DD-PBE0 on HSE06 geometries gives a Cl-for-O substitution complexed with a Ge-for-Al substitution (Cl_O–Ge_Al) in alpha-aluminum(III) oxide (charge -1, spin 1/2, about C1 symmetry, nucleus: Al with 5 O at 1.80 to 1.99 Å and 1 Cl at 2.12 Å, 4.4 Å from the atom with the most spin) (remark: the isotropic part lacks core polarization) a ²⁷Al Fermi contact coupling A_iso of 14.7 MHz and a b(²⁷Al) = (A_∥ − A_iso)/2 of 1.11 MHz.

DD-PBE0 on HSE06 geometries gives Zn on Al's site next to a vacancy of Al in wurtzite AlN [P63mc] (charge -1, spin 3/2, about Cs symmetry, nucleus: Al with 4 N at 1.87 to 1.89 Å, 3.75 Å from the atom with the most spin, mean of 2 alike) (remark: the isotropic part lacks core polarization) a ²⁷Al Fermi contact coupling A_iso of -8.78 MHz and a b(²⁷Al) = (A_∥ − A_iso)/2 of 0.36 MHz.